Computed values

Crystal  Space group  System  Functional  Remark  Result
La2Fe2O7  Fd-3m  (111) surface, ending in 3 O over O and La3Fe and, on the other side, ending in 3 O over LaFe3  DFT (r2SCAN)  -  average surface energy 0.60 J m-2; directionally averaged mean tensile surface stress f 3.1 N/m
ZnTe  -  Cl–Al defect pair (Cl(Te)–Al(Zn))  hybrid DFT (HSE06)  the host may rearrange around Al_Zn–Cl_Te(0); Al_Zn–Cl_Te can rearrange into a lower defect; the host may rearrange around Cl_Te(-1)  binding energy of the complex for Al(Zn)^• + Cl(Te)′ ⇌ (Al(Zn)–Cl(Te))^× (positive means attraction) 0.66 eV
Zn2AlO2N  Cmc2_1, orthorhombic  F-for-O substitution (F(O))  hybrid DFT (HSE06)  -  (1+/0) defect level above the top of the valence band 3.26 eV; (1+/0) defect level below the bottom of the conduction band 0.05 eV
MgGeN2  Cm, monoclinic  native N interstitial (N(i)), atomic chemical potentials pinned by the products of host decomposition  r²SCAN with HSE06 band edges  -  defect formation energy ΔH_D,q (q = +3, E_F = E_V) 3.29 eV; defect formation energy ΔH_D,q (q = +2, E_F = E_V) 2.72 eV; defect formation energy ΔH_D,q (q = +1, E_F = E_V) 2.98 eV; defect formation energy ΔH_D,q (q = 0, E_F = E_V) 3.88 eV; defect formation energy ΔH_D,q (q = -1, E_F = E_V) 5.81 eV
Cd2Ge2As3P  C2, monoclinic  P vacancy (V(P)), growth conditions giving the lowest defect formation energy  r²SCAN+rVV10 with HSE06 band edges  -  defect formation energy E^f for a mid-gap Fermi level 1.61 eV
YAgMgF6  P4_2nm, tetragonal  Zr-for-Y substitution (Zr(Y)), growth conditions giving the lowest defect formation energy  r²SCAN with HSE06 band edges  -  defect formation energy E^f for a mid-gap Fermi level 1.49 eV
Bi3(TeO6)(BO3)  P6_3, hexagonal  Si-for-B substitution (Si(B))  r²SCAN with HSE06 band edges  -  (1+/1-) defect level above the top of the valence band 2.82 eV; (1+/1-) defect level below the bottom of the conduction band 1.21 eV
LaNiO2(O2)  P-1  (011) surface, ending in O over LaNi, from the bulk band edges  r²SCAN+U  -  conduction band minimum below the vacuum level 4.17 eV
CaMgB14  Imma  Si on B's site, site 8h at 0 0.14 0.38, in the growth that favours it most  r²SCAN with HSE06 band edges  -  defect formation energy E^f for a mid-gap Fermi level 2.07 eV
(111) CsCl-type ZrCo surface  -  outermost layer a half-occupied layer of Zr, subsurface Co  DFT (r2SCAN)  -  on-site magnetic moment μ of the outermost Co atoms 1.12 μ_B
SrSiN2  P2_1/c, monoclinic  native Si interstitial (Si(i))  r²SCAN with HSE06 band edges  further charges may be stable  number of unpaired electrons in the +4 charge state 0.00; number of unpaired electrons in the +2 charge state 0.00; number of unpaired electrons in the +1 charge state 1; number of unpaired electrons in the 0 charge state 0.00
(110) CuNiCr4Se8 surface  F-43m, cubic  outermost layer a half-occupied layer of Cr2Se4, subsurface CuNiCr2Se4  DFT (r2SCAN)  -  surface energy per unit area 0.84 J m-2